Simulation summary

Calculations on Sn3Zn3Se4Te2 (P3m1) with DFT (PBEsol) yield a ΔE<sub>f</sub> of -0.30 eV per atom.
With r2SCAN meta-GGA, we obtain for Mn<sub>2</sub>Ti<sub>7</sub> (C2/m, #12) (+1.6% isotropic strain within the (001) plane) a calculated E<sub>gap</sub> of 0.00 eV.
Calculations on Mn5Ru (Amm2) with r2SCAN meta-GGA yield a V/N of 11.0 Å3/atom.
With PET-OMat-S (machine-learned potential), we obtain for RuCu7 (Fm-3m) a ΔE<sub>f</sub> of 0.15 eV per atom.
With EAM (force field), we obtain for Ni<sub>2</sub>PtCo<sub>3</sub> (I4<sub>1</sub>/amd, #141) a Voigt–Reuss–Hill shear modulus of 62.87 GPa, a polycrystalline Young's modulus (Hill) of 169.8 GPa, a stiffness matrix element C11 of 237.1 GPa, a stiffness matrix element C12 of 167.1 GPa, a stiffness matrix element C13 of 168.4 GPa and a stiffness matrix element C33 of 223.2 GPa.
With r2SCAN+rVV10, we obtain for NiMn<sub>2</sub>PdPt<sub>2</sub>Fe<sub>2</sub> (C2/m, #12) a V/N of 13.8 Å3/atom.
Calculations on Mg2SnSi2O8 (C2/m) with r2SCAN meta-GGA yield a V/N of 10.1 Å3/atom.
With HSE06+BSE, we obtain for GaCdSiN<sub>3</sub> (Cc, #9) a median of the optical transition energies of 7.535 eV.
Calculations on AgPd<sub>2</sub>Ca<sub>2</sub> (C2/c, #15) with MACE-MPA-0 (machine-learned potential) yield a Voigt–Reuss–Hill shear modulus of 21.98 GPa, a polycrystalline Young's modulus (Hill) of 57.98 GPa, a ν<sub>H</sub> of 0.319, a longitudinal sound speed in the polycrystalline material of 3.743 km s⁻¹, a v<sub>t</sub> (polycrystal) of 1.930 km s⁻¹ and a θ<sub>D</sub>^el of 227.7 K.
With HSE06 hybrid DFT, we obtain for AlCsTe<sub>2</sub> (Immm, #71) a ΔE<sub>f</sub> of -0.97 eV per atom.
Calculations on CsGeTaS<sub>5</sub> (P-1, #2) (+3.6% isotropic strain within the (001) plane) with GLLB-SC yield an average electron effective mass of 0.65 m_0.
With PET-OMAD-S (machine-learned potential), we obtain for ScCd<sub>2</sub>CuTe<sub>4</sub> (Aem2, #39) a Voigt–Reuss–Hill shear modulus of 11.06 GPa, a polycrystalline Young's modulus (Hill) of 30.70 GPa, a frequency of the highest optical mode at Γ in the computed cell of 247.9 cm-1, a configurational energy (I-42m ordering taken as zero) of 3.235 meV/atom, a ν<sub>H</sub> of 0.388 and a longitudinal sound speed in the polycrystalline material of 3.313 km s⁻¹.